First-principles data

Task: estimate the DFT-r2SCAN result for a (21-31)-oriented surface of transjordanite (Ni2P) (spin polarisation off).
Answer: surface energy γ 1.18 J m-2

Q: What does r2SCAN+rVV10 give for the (010) surface of Ag2HgSnTeS3 (space group Cm)?
A: The surface energy γ is 0.46 J m-2.

Task: estimate the DFT-r2SCAN result for the (101) surface of Rb4TeO5 (space group I4) (remark: perhaps lowered by a distortion).
Answer: surface energy γ 0.34 J m-2

Q: What does r2SCAN+rVV10 give for a (010)-oriented surface of Li2MgH4 (lithium magnesium hydride) (space group #55)?
A: The surface energy γ is 0.40 J m-2.

Task: estimate the r2SCAN+rVV10 result for a (11-21)-oriented surface of Hg5Te4S (space group #156).
Answer: surface energy γ 0.22 J m-2

Q: What does DFT-r2SCAN give for a (010)-oriented surface of Hf3RhO (hafnium rhodium oxide) (space group #63)?
A: The surface energy γ is 1.54 J m-2.

Task: estimate the DFT-r2SCAN result for the (331) surface of ScTiRu2 (space group Fm-3m).
Answer: surface energy γ 2.51 J m-2

Task: estimate the DFT-r2SCAN result for a (110)-oriented surface of Mg2SnSiN4 (space group #121) (remark: may be polar).
Answer: surface energy γ 2.30 J m-2

Task: estimate the r2SCAN+rVV10 result for the (011) surface of cotunnite-type SrH2 (space group Pnma).
Answer: surface energy γ 0.69 J m-2

Q: What does DFT-r2SCAN give for a (110)-oriented surface of Sr2TmTaO6 (strontium thulium tantalum oxide) (space group #44) (remark: perhaps lowered by a distortion)?
A: The surface energy γ is 1.50 J m-2.

Task: estimate the r2SCAN+rVV10 result for the (102) surface of Y2O2Se (space group I4/mmm).
Answer: surface energy γ 1.11 J m-2

Q: What does DFT-r2SCAN give for the (311) surface of Pa2Os6B (space group Fm-3m)?
A: The surface energy γ is 2.88 J m-2.